DFT results

compound  symmetry  case  functional  result
2H-tungsten disulfide  -  N_{S}–v_{S} complex, 2H polytype, at the measured lattice, charge -1, C1 symmetry  GGA-PBEsol  mean N–W distance (defect N to 3 W neighbours) 2.015 Å
2H-WSe2  P63/mmc  N on Se's site, 2H polytype, at the measured lattice, charge -1, C3v symmetry  r2SCAN meta-GGA  mean N–W distance (defect N to 3 W neighbours) 2.016 Å; total spin moment m_spin 0 μB